Calculated properties

At the r2SCAN+rVV10 with HSE06 band edges level, rhombohedral Al₄C₃(0001) on top of rhombohedral KPrS₂(0001) (remark: 4f levels left out) shows a valence offset (film less substrate) of -0.50 eV and a conduction offset (film less substrate) of -1.43 eV.
According to r2SCAN+rVV10 with HSE06 band edges, cubic Mg₂Ge(111) on top of trigonal Mg₄Ta₂O₉(0001) has a valence offset (film less substrate) of 4.91 eV and a conduction offset (film less substrate) of -0.56 eV.
According to r2SCAN+rVV10 with HSE06 band edges, γ-Sr₂GeSe₄(010) on top of orthorhombic Sr₃GeO(100) has a valence offset (film less substrate) of -2.56 eV and a conduction offset (film less substrate) of -0.59 eV.
According to r2SCAN+rVV10 with HSE06 band edges, orthorhombic Sc₂Se₃(001) on top of cubic Y₂O₃(110) has a valence offset (film less substrate) of 2.43 eV and a conduction offset (film less substrate) of -2.00 eV.
At the r2SCAN+rVV10 with HSE06 band edges level, tetragonal SnO(001) on top of cubic SrS(100) shows a valence offset (film less substrate) of 0.98 eV and a conduction offset (film less substrate) of -2.19 eV.
According to r2SCAN+rVV10 with HSE06 band edges, hexagonal MoSe₂(0001) on top of cubic Si(111) has a valence offset (film less substrate) of -0.25 eV and a conduction offset (film less substrate) of 0.04 eV.
At the r2SCAN+rVV10 with HSE06 band edges level, P63/mmc Sc2O2S(0001) on R-3c GaF3(0001) shows a valence offset (film less substrate) of 5.55 eV and a conduction offset (film less substrate) of 1.04 eV.
According to r2SCAN+rVV10 with HSE06 band edges, zircon-type HfSiO₄(101) on top of cubic ScPdSb(110) has a valence offset (film less substrate) of -5.16 eV and a conduction offset (film less substrate) of 1.73 eV.